First-principles data

r²SCAN gives the (11-20) surface of In2GaTe2Se (P3m1) (4.2 Å film) a surface energy γ of 0.2 J/m^2.
PET-OMat-S (machine-learned potential) predicts that a (0 1 0)-oriented surface of orthorhombic potassium sodium chloride (KNa2Cl3) (Immm) (14.8 Å film) has a surface energy γ of 0.1 J/m^2.
PET-OMat-S (machine-learned potential) gives a (1 1 0)-oriented surface of tetragonal rubidium potassium chloride (RbKCl2) (P4/mmm) (19.7 Å film) a surface energy γ of 0.1 J/m^2.
revPBE predicts that the (11-20) surface of NiPt (R-3m) (5.4 Å film) has a surface energy γ of 2.1 J/m^2.
LDA predicts that fluorite-type cobalt disilicide(1 1 1) surface (9.2 Å film) (remark: doubtful: it includes the strain energy of another functional's geometry) has a surface energy γ of 1.9 J/m^2.
PET-OMat-S (machine-learned potential) predicts that the (110) surface of Pt2Mo-type VNi2 (Immm) (10.2 Å film) has a surface energy γ of 2.3 J/m^2.
GGA-PBEsol gives the (001) surface of rock-salt PbTe (Fm-3m) (9.7 Å film) a surface energy γ of 0.3 J/m^2.
vdW-DF-C09 gives a (1 0 0)-oriented surface of tetragonal barium nickel phosphide (BaNi2P2) (I4/mmm) (7.9 Å film) a surface energy γ of 1.3 J/m^2.
GGA-PBE gives trigonal Mg3SSe2(11-20) surface (P3m1) (4.2 Å film) a surface energy γ of 0.4 J/m^2.
PET-MAD-S 1.6 (machine-learned potential) gives monoclinic B3Al2As5(1 0 0) surface (C2) (12.4 Å film) a surface energy γ of 1.6 J/m^2.
WC gives L12 AgPt3(1 1 1) surface (Pm-3m) (4.5 Å film) (remark: doubtful: it includes the strain energy of another functional's geometry) a surface energy γ of 1.6 J/m^2.
MACE-MPA-0 (machine-learned potential) gives a (1 0 0)-oriented surface of tetragonal lanthanum tantalate (LaTaO4) (I-4m2) (10.0 Å film) a surface energy γ of 0.7 J/m^2.
MACE-MPA-0 (machine-learned potential) gives a (1 0 0)-oriented surface of orthorhombic titanium monosilicide (TiSi) (Cmmm) (10.8 Å film) a surface energy γ of 1.8 J/m^2.
r²SCAN gives a (11-20)-oriented surface of rhombohedral titanium cobalt copper antimonide (Ti2CoCuSb2) (R3m) (4.2 Å film) (remark: doubtful: it includes the strain energy of another functional's geometry) a surface energy γ of 1.2 J/m^2.
SevenNet-l3i5 (machine-learned potential) gives the (11-20) surface of HfZrCN (R3m) (9.7 Å film) a surface energy γ of 2.6 J/m^2.
LDA gives alpha-copper indium diselenide(1 1 0) surface (6.1 Å film) (remark: doubtful: it includes the strain energy of another functional's geometry) a surface energy γ of 0.5 J/m^2.
EAM (force field) gives orthorhombic intermetallic WMo(0 1 0) surface (Cmmm) (9.0 Å film) a surface energy γ of 2.4 J/m^2.
GGA-PBE predicts that orthorhombic GeSiO4(0 1 0) surface (Cmmm) (12.4 Å film) has a surface energy γ of 0.9 J/m^2.
SevenNet-l3i5 (machine-learned potential) gives a (11-20)-oriented surface of hexagonal titanium molybdenum nitride (TiMoN2) (P-6m2) (8.5 Å film) a surface energy γ of 1.9 J/m^2.
GGA-PBE gives a (10-10)-oriented surface of melonite (nickel ditelluride) (13.3 Å film) a surface energy γ of 0.4 J/m^2.
LDA gives the (100) surface of TiMoN (I-4m2) (4.2 Å film) (remark: doubtful: it includes the strain energy of another functional's geometry) a surface energy γ of 2.3 J/m^2.
GGA-PBEsol predicts that the (110) surface of Ni2CuZn3 (P4/mmm) (5.7 Å film) has a surface energy γ of 1.7 J/m^2.
GGA-PBE gives a (1 0 0)-oriented surface of orthorhombic tantalum niobium nitride (TaNbN2) (Imm2) (8.7 Å film) (remark: doubtful: it includes the strain energy of another functional's geometry) a surface energy γ of 3.0 J/m^2.
LDA predicts that a (1 1 0)-oriented surface of tetragonal silica (SiO2) (I-4) (6.3 Å film) (remark: doubtful: it includes the strain energy of another functional's geometry) has a surface energy γ of 1.8 J/m^2. As measured, SiO2 (amorphous) has a mean surface energy of 0.259 J/m² (296 K, heat of solution).
GGA-PBE predicts that a (11-20)-oriented surface of rhombohedral cobalt nickel silicide (CoNiSi4) (R-3m) (5.7 Å film) (remark: doubtful: it includes the strain energy of another functional's geometry) has a surface energy γ of 1.6 J/m^2.
LDA predicts that a (11-20)-oriented surface of trigonal calcium beryllium arsenide (CaBe2As2) (P-3m1) (7.6 Å film) has a surface energy γ of 0.9 J/m^2.
PBE+D3 gives the (001) surface of CdO (Fm-3m) (11.9 Å film) (remark: doubtful: it includes the strain energy of another functional's geometry) a surface energy γ of 0.9 J/m^2. Experiment gives CdO (Fm-3m) a mean surface energy of 0.5 J/m² (rough surface enthalpy from heat of dissolution of powder, heat of solution calorimetry).
GGA-PBE predicts that the (010) surface of HfZrO4 (Pmmn) (7.2 Å film) (remark: doubtful: it includes the strain energy of another functional's geometry) has a surface energy γ of 1.0 J/m^2.
GGA-PBEsol predicts that orthorhombic intermetallic WMo2(1 0 0) surface (Fmmm) (7.8 Å film) has a surface energy γ of 3.9 J/m^2.
LDA gives hcp lead(0001) surface (8.8 Å film) a surface energy γ of 0.5 J/m^2. Experimentally, Pb (fcc, Fm-3m) has a mean surface energy of 0.61 J/m² (best value, extrapolated to 0 K).
PET-OMat-S (machine-learned potential) predicts that monoclinic intermetallic Li9Al4(0 0 1) surface (C2/m) (15.5 Å film) has a surface energy γ of 0.7 J/m^2.
PET-MAD-S 1.6+D3(BJ) (machine-learned potential) predicts that B1 potassium fluoride(0 0 1) surface (10.6 Å film) has a surface energy γ of 0.3 J/m^2.